DFT results

formula	space group	theory	wavenumber of the lowest-lying optical phonon at the Brillouin zone centre (negative if imaginary) [cm-1]
aluminum tantalate	I41/amd	PET-OMAD-S (machine-learned potential)	134.9